Simulation summary

## Mg₄W₃TeO₁₆ in P2, #3
HSE06 results
V/N: 11 Å3/atom

## CdBeTe₂ in I-42d, #122, Sb_Te
the study of a defect (r²SCAN+rVV10, against HSE06's band edges, with one trapped carrier's self-interaction removed) results
mid-gap defect formation energy in the most favourable chemical-potential limit: 0.23 eV

## ordered In₀.₅Al₀.₅P in Pmc2₁, #26
HSE06 results
calculated direct gap Eg^dir: 2.42 eV
density: 3.69 g/cm³
energy above the convex hull of competing phases: 12 meV per atom
measured: In0.5Al0.5P (alloy, F-43m): smallest direct gap 2.61 eV (film, 6e+17 carriers per cm³, p-type cladding layer in laser structure, photoreflectance)

## ScTiTaOs₄Al in P4/mmm, #123, (112) facet
r²SCAN results
specific surface energy: 2.9 J m-2

## K₆Bi₂O in R-3, #148, (11-20) facet
r²SCAN+rVV10 results
specific surface energy: 0.4 J m-2

## NbCuAu7In in Cm
HSE06 results
formation energy per atom: -0.1 eV atom⁻¹

## portlandite (Ca(OH)₂)
r²SCAN+U, scaled to measurement results
Mn²⁺ emission energy (r2SCAN+U): 1.72 eV

## W₇PoO₂₄ in P-1, #2, element: O
r²SCAN+U results
surface V_O formation energy: -0.28 eV

## Heusler alloy Ru₂TiGe, (331) facet
r²SCAN results
WF: 4.3 eV

## Mg₄Zn₂As₂Te₃ in P6₃/mmc, #194, (10-11) facet
r²SCAN+rVV10 results
remark: may be polar
specific surface energy: 0.7 J m-2

## PbHg₁₀RuSe₄S₈ in P1, #1
r²SCAN+rVV10 results
V/N: 24 Å3/atom

## Si₃₅C₃₇ in Pm, #6
HSE06 (on a learned potential's structures, which DFT didn't relax again where its forces were small, with any size correction from that potential's own relaxations, and in HSE06's lattice) results
remark: here with no correction for the supercell's size
HSE06 diffusion barrier for interstitial copper along the most favourable path: 1.33 eV

## La₂Au₂Ti₃O₁₀ in Cmce, #64
HSE06 results
formation energy per atom: -2.8 eV atom⁻¹

## Pd6AlSnSi in P-6
PBEsol results
magnetic moment: 0.0 μB/atom

## Zn₂Al₃Sb₃Te₂ in Imm2, #44
r²SCAN+rVV10 results
magnetic moment: 0.0 μB/atom

## RbBa₂Pt₈ in Cm, #8
r²SCAN results
V/N: 25 Å3/atom

## RhPt2As4P2 in Pbca
r²SCAN results
calculated energy band gap: 0.0 eV

## Co2CrGe in Fm-3m
r²SCAN results
max. atomic moment: 2.16 μB
saturation magnetization: 1.01 T
unsigned degree of spin polarisation at EF: 98 %
FM stabilisation energy against the most favourable competing order: 96 meV per magnetic atom

## Zn₃Ga₄Ge₃N₁₀ in P2₁, #4
HSE06 results
magnetic moment: 0.0 μB/atom

## hexagonal ZrO in P-62m
PBEsol results
density: 7.07 g/cm³
energy above the convex hull of competing phases: -63 meV per atom
Fermi-level density of states: 0.04 per eV per atom

## Ni₄In₂RhRuO₁₂ in P1, #1
r²SCAN results
max. atomic moment: 1.40 μB
saturation magnetization: 0.17 T
unsigned degree of spin polarisation at EF: 100 %
FM stabilisation energy against the most favourable competing order: -76 meV per magnetic atom

## NbTeSI₂ in P-1, #2
r²SCAN+rVV10 results
modulus of rigidity (G): 13 GPa
tensile modulus: 33 GPa

## MoAlSi in C2, #5, (20-1) facet
r²SCAN results
WF: 4.5 eV

## Na₂Ba₃Sr₃Ca₂B₆N₁₂ in P-1, #2, (110) facet
r²SCAN results
specific surface energy: 1.0 J m-2

## LiGdAg7Hg16Ga7S32 in P-42m
r²SCAN results
modulus of rigidity (G): 15 GPa
tensile modulus: 40 GPa

## Zr3ReN6 in Cmc21
r²SCAN results
V/N: 12 Å3/atom

## LiInO2 in R-3m
r²SCAN+rVV10 results
V/N: 11 Å3/atom

## HgBe₄Te₅ in I-4, #82, (120) facet
r²SCAN+rVV10 results
valence band maximum below the vacuum level: 5.5 eV

## SrZrN₂ in R-3m, #166
r²SCAN results
formation energy per atom: -1.6 eV atom⁻¹

## Sc₁₁Ni₈Bi₁₁ in C2, #5
r²SCAN+rVV10 results
V/N: 21 Å3/atom

## Hf₃Zn₂C₂ in R-3m, #166
r²SCAN results
Wulff-shape surface energy Σγ_hkl A_hkl/ΣA_hkl: 1.54 J m-2
percentage area of the main crystallographic form in the equilibrium habit: 42 %
flatness of the Wulff construction: 1.29
elongation of the equilibrium morphology: 1
degree of sphericity of the equilibrium crystal habit: 0.86
E_form (5 nm NP): -0.479 eV atom⁻¹

## TlIn2F7 in Immm
r²SCAN+rVV10 results
modulus of rigidity (G): 32 GPa
tensile modulus: 83 GPa